Simulation summary

## In in place of Al or Ga at the interface of Al0.25Ga0.75N on GaN(0001), 2.85×10¹⁴ per cm²
DFT-r2SCAN results
energy of segregation to the interface from within GaN: -0.06 eV
energy of segregation to the interface from within Al0.25Ga0.75N: 0.02 eV
partition energy in Al0.25Ga0.75N relative to GaN: -0.08 eV
change in the band offsets of Al0.25Ga0.75N relative to GaN: -0.10 eV

## substitutional P on the Ge/Si site at the NiSi0.5Ge0.5(010)/Si0.5Ge0.5(001) interface, sheet concentration of 1.62×10¹⁴ atoms/cm²
DFT-HSE06 results
remark: the reference site may not be converged; an idealized interface; the same calculation in r2SCAN failed its lab check
energy of segregation to the interface from within Si0.5Ge0.5: -1.07 eV
energy of segregation to the interface from within NiSi0.5Ge0.5: -0.32 eV
partition energy in NiSi0.5Ge0.5 relative to Si0.5Ge0.5: -0.74 eV

## interfacial arsenic impurity on silicon lattice sites, Er3Si5(11-21) on Si(001), sheet concentration of 1.69×10¹⁴ atoms/cm²
DFT-HSE06 results
remark: a lone dopant may differ; an idealized interface; the same calculation in r2SCAN failed its lab check
ΔE_seg (bulk Si → interface): -1.39 eV
energy of segregation to the interface from within Er3Si5: -0.53 eV
impurity energy in bulk Er3Si5 relative to bulk silicon: -0.87 eV

## Si→S substitution at the PtSi(001)/Si(001) junction interface, sheet concentration of 0.84×10¹⁴ atoms/cm²
DFT-r2SCAN results
remark: another sort of site lies lower; the reference site may not be converged; an idealized interface; this method failed its lab check
ΔE_seg (bulk Si → interface): -2.09 eV
energy of segregation to the interface from within PtSi: -2.56 eV
impurity energy in bulk PtSi relative to bulk silicon: 0.47 eV

## Al in place of Si at the interface of MoSi2(001) on Si(110), 1.59×10¹⁴ per cm²
DFT-r2SCAN results
remark: the contact is strongly strained; the reference site may not be converged; an idealized interface; this method failed its lab check
ΔE_seg (bulk Si → interface): -1.47 eV
energy of segregation to the interface from within MoSi2: -0.50 eV
impurity energy in bulk MoSi2 relative to bulk silicon: -0.97 eV

## Cl as an interstitial at the interface of NiSi(001) on Si(001), 1.12×10¹⁴ per cm²
DFT-r2SCAN results
remark: another sort of site lies lower; the contact is strongly strained; an idealized interface; this method failed its lab check
ΔE_seg (bulk Si → interface): -2.87 eV
energy of segregation to the interface from within NiSi: -4.86 eV
impurity energy in bulk NiSi relative to bulk silicon: 1.99 eV

## interfacial arsenic impurity on silicon lattice sites, IrSi(001) on Si(111), sheet concentration of 1.3×10¹⁴ atoms/cm²
DFT-r2SCAN results
remark: the contact is strongly strained; an idealized interface; this method failed its lab check
ΔE_seg (bulk Si → interface): -0.66 eV
energy of segregation to the interface from within IrSi: -0.95 eV
impurity energy in bulk IrSi relative to bulk silicon: 0.29 eV

## interfacial B_Si in the graded model of SiO2 on Si(110), sheet concentration of 1.59×10¹⁴ atoms/cm²
DFT-HSE06 results
remark: a nearly equal site gives another shift; this method puts another site lower; an idealized interface; this method failed its lab check
ΔE_seg (bulk Si → interface): -0.09 eV

## NiSi(001)/Si(001) junction with Ir replacing Ni at the interface, sheet concentration of 1.12×10¹⁴ atoms/cm²
DFT-r2SCAN results
remark: the contact is strongly strained; an idealized interface; this method failed its lab check
energy of segregation to the interface from within NiSi: -0.09 eV

## H as an interstitial at the interface of TiN(111) on Si(111), 1.95×10¹⁴ per cm²
DFT-r2SCAN results
remark: another sort of site lies lower; the contact is strongly strained; an idealized interface; this method failed its lab check
ΔE_seg (bulk Si → interface): -2.27 eV
energy of segregation to the interface from within TiN: -3.25 eV
impurity energy in bulk TiN relative to bulk silicon: 0.98 eV

## Be substituting for In at the Au(001)/InP(001) interface, sheet concentration of 1.43×10¹⁴ atoms/cm²
DFT-HSE06 results
remark: the reference site may not be converged; an idealized interface; the same calculation in r2SCAN failed its lab check on Si and Ge
energy of segregation to the interface from within InP: -0.72 eV

## interstitial Cl atom at the interface between C54-TiSi2(111) and the Si(001) substrate, sheet concentration of 1.12×10¹⁴ atoms/cm²
DFT-r2SCAN results
remark: another sort of site lies lower; a lone dopant may differ; an idealized interface; this method failed its lab check
ΔE_seg (bulk Si → interface): -2.83 eV
E_seg (bulk C54-TiSi2 → interface): -4.91 eV
impurity energy in bulk C54 TiSi2 referenced to bulk Si: 2.08 eV
Δφ_Bn, doped minus clean interface: 0.05 eV

## O interstitial at the CoSi2(110)/Si(110) interface, sheet concentration of 0.8×10¹⁴ atoms/cm²
DFT-r2SCAN results
remark: the contact is strongly strained; an idealized interface; this method failed its lab check
ΔE_seg (bulk Si → interface): -0.08 eV
energy of segregation to the interface from within CoSi2: -1.32 eV

## interfacial Mn occupying Al or Ga lattice sites in the AlAs/GaAs(001) heterostructure, sheet concentration of 1.56×10¹⁴ atoms/cm²
DFT-r2SCAN results
energy of segregation to the interface from within GaAs: 0.03 eV
energy of segregation to the interface from within AlAs: -0.09 eV
partition energy in AlAs relative to GaAs: 0.12 eV

## Ge/Si(001) heterojunction with Te on an interfacial Ge or Si site, sheet concentration of 0.84×10¹⁴ atoms/cm²
DFT-r2SCAN results
ΔE_seg (bulk Si → interface): 0.05 eV
ΔE_seg (bulk Ge → interface): -0.19 eV

## As in place of Si at the interface of Al(001) on Si(001), 1.69×10¹⁴ per cm²
DFT-HSE06 results
remark: the contact is strongly strained; the reference site may not be converged; a lone dopant may differ; an idealized interface; the same calculation in r2SCAN failed its lab check
ΔE_seg (bulk Si → interface): -1.50 eV